Simulation summary

With hybrid DFT (HSE06), we obtain for the (001) surface of NpB12 in Fm-3m (11.1 Å film) a density of states within about 0.2 eV of the Fermi level of 0.095 states/eV per atom, a spin polarisation near the Fermi level of -46.29 % and a largest spin moment on one atom of 3.125 μB.